Computed values

Task: estimate the DFT (r2SCAN) result for interstitial fluorine at an abrupt SiO₂/Si(111) interface (1.95×10¹⁴ cm⁻²) (remark: another sort of site lies lower; includes band bending; an idealized interface; this method failed its lab check).
Answer: upward shift of the SiO₂ band edges relative to silicon caused by the dopant 0.18 eV

Q: What does r2SCAN+rVV10 give for tetragonal Ga₂AsP(112) [zincblende (110)] with a tetragonal ZnSiAs₂(110) overlayer, fit 2?
A: The interfacial work of separation is 1.81 J m⁻², the minimum distance across the interface is 2.30 Å and the interfacial dipole shift is 0.03 eV.